Computed values

At the DFT-r2SCAN level, RhIn2 in I4/mcm shows a N(E) within ~0.4 eV of EF of 0.456 states/eV per atom.
At the r²SCAN+D3(BJ) level, Bi2Te3-type In2Te3 shows a N(E) within ~0.4 eV of EF of 0.294 states/eV per atom.
According to HSEsol, delafossite PtCoO2 has a N(E) within ~0.4 eV of EF of 0.090 states/eV per atom.
According to r²SCAN+SOC, Ba2SrPd9 in C2/m has a N(E) within ~0.4 eV of EF of 0.646 states/eV per atom.
According to HSEsol, a Ta-for-Nb substitution in Cs2RbNbOF5 in I4mm (1 in every 4 substituted) (remark: doubtful: a missing or small moment may come from starting with too little spin, or none) has a N(E) within ~0.4 eV of EF of 0.274 states/eV per atom.
At the mBEEF level, Zr4Te3Se in Pm shows a N(E) within ~0.4 eV of EF of 0.429 states/eV per atom.
At the DFT-r2SCAN level, a neutral Ru-on-Ir antisite (next to 4 Fe, 7 Ir and 1 Ru) in RuFeIr4 in Pmmm (36-atom cell) shows a N(E) within ~0.4 eV of EF of 0.941 states/eV per atom, a spin polarization around the Fermi energy of -2.59 %, a cell spin magnetic moment of 15.74 μB and a largest on-site spin moment of 3.047 μB.
According to DFT-r2SCAN, Ti8CN4 in R-3m has a N(E) within ~0.4 eV of EF of 0.510 states/eV per atom.
At the MS-PBEl level, a Pt-for-Pd substitution (next to 6 Cu and 6 Pd) in Pd6Ag2Cu3 in R-3m (16.7% Pt substitution) shows a N(E) within ~0.4 eV of EF of 0.775 states/eV per atom.
At the DFT-r2SCAN level, Na substituting for Cr (12-fold site) in Cr in Pm-3n (1 in 32) shows a N(E) within ~0.4 eV of EF of 0.832 states/eV per atom.
According to DFT-PBEsol, La2AlSi2 in P4/mbm has a N(E) within ~0.4 eV of EF of 0.453 states/eV per atom.
At the MS-B86bl level, Ga substituting for Zn (site 2 of 2) in TaPt4Zn3 in P4/mmm (8.33% Ga) shows a N(E) within ~0.4 eV of EF of 0.332 states/eV per atom.